{"compound": "Co1 Ni1 Pd2", "space_group": "#139", "method": "PBEsol", "bulk modulus B0 [GPa]": 212}
{"compound": "B2 Ge1 Mg1 O6", "space_group": "#148", "method": "r2SCAN+rVV10", "onset energy of strong light absorption (abs. coeff. 10/μm) [eV]": 6.632, "optical reflectance for 589 nm light [%]": 7.837, "index of refraction at 589 nm": 1.778, "extinction coefficient κ (λ = 589 nm)": 0.000, "index of refraction at 193 nm": 2.099, "extinction coefficient κ (λ = 193 nm)": 0.100}
{"compound": "Ir3Ni3Ge2Si2", "space_group": "Cm", "method": "LDA", "computed band gap [eV]": 0.00}
{"compound": "LaMg5Ga2", "space_group": "Immm", "method": "rMS-RPBEl", "electronic density of states near the Fermi level (within about 0.2 eV) [states/eV per atom]": 0.390}